Computed values

Within PBE+U, cubic AgF6KV [F-43m] (on the lattice of KNaVF6) is found to have an electronic density of states near the Fermi level (within about 0.2 eV) of 0.845 states/eV per atom, a spin polarization P close to the Fermi level of 99.85 % and a maximum site-projected spin moment of 1.162 μ_B.
hexagonal O2Si [P6322] (-0.75% biaxial strain in the (11-20) plane) was studied in r2SCAN, where its strain energy per atom equals 0.946 meV atom⁻¹ and its average in-plane stress (σxx + σyy)/2 (tensile > 0) equals -1.463 GPa.
Within GFN1-xTB (tight binding), hexagonal MoNbS8W2 [P-6m2] is found to have a mean atomic volume of 17.0 A^3/atom.
Within PBEsol, a sheet of O6SSn3 is found to have a conduction band minimum below the vacuum level of 3.54 eV.